Calculated properties

1. O vacancy decorated with 2 H near the interface of amorphous SiO₂ on amorphous InGaZnO₄ (model no. 2), 2.3 Å into the amorphous InGaZnO4 from interface 1: HSE06 (remark: one site in one model; one charge is only metastable; the glass itself may hold the carrier; this method missed its lab check) (+2/+1) charge transition level above the VBM of amorphous InGaZnO₄ 3.39 eV
2. oxygen vacancy near the a-Al₂O₃/a-InGaZnO₄ interface, 2.4 Å into the amorphous InGaZnO4 from interface 1: TASK (remark: one site in one model; a metastable level in HSE06; the glass itself may hold the carrier; the same calculation in HSE06 missed its lab check) (+1/0) charge transition level above the VBM of amorphous InGaZnO₄ 1.50 eV